r²SCAN+rVV10 predicts that the reaction O-H* + HfCl4 → O-HfCl3* + HCl at a full inhibitor layer of butanethiol (bound by BuSH + OH* → C4H9S* + H2O; 3.8 per nm²), less one molecule per cell, on hydroxylated (-111) surface of monoclinic HfO<sub>2</sub> with terminal and bridging OH coverages of 2.3 and 2.3 nm⁻², respectively (1.31 nm² of surface per supercell) (remark: not checked against measurements) has an adsorbed-product state energy with respect to the isolated reactants of -1.35 eV and a reaction energy from the separated reactants to the separated products of -0.96 eV.
optB88-vdW//r²SCAN+rVV10 predicts that tricarbonyl(trimethylenemethane)ruthenium adsorbed on a full inhibitor layer of (dimethylamino)trimethylsilane (bound by SiMe3(NMe2) → SiC3H9* + C2H6N*; 1.2 per nm²), less one molecule per cell, on tungsten (110) surface with an ordered (2×1) oxygen adlayer in three-fold hollows at half-monolayer coverage (1.70 nm² of surface per supercell) (remark: not checked against measurements) has a molecular adsorption energy, E(surface + molecule) − E(surface) − E(molecule) of -0.87 eV.